crystal  space group  case  functional  result
Fe2Ni3Ge  P-3m1, trigonal  at 1.5 GPa  GGA-PBEsol  (V − V_0)/V_0 -0.807 %
InGa3Sb2As2  R3m  at 8 GPa  optPBE-vdW  elastic tensor component C44 24.60 GPa; ν_VRH 0.343; polycrystalline P-wave velocity 4.509 km s⁻¹; shear sound speed (polycrystalline) 2.203 km s⁻¹; Debye characteristic temperature from elastic data 250.9 K
H4CuO2Cl2  Pmna  at 2.5 GPa  r2SCAN+D3(BJ)  maximum local spin moment 0.662 μ_B
Pb5Si8C  R3m, rhombohedral  -  GGA-PBEsol  formation energy from the elements 0.4 eV/atom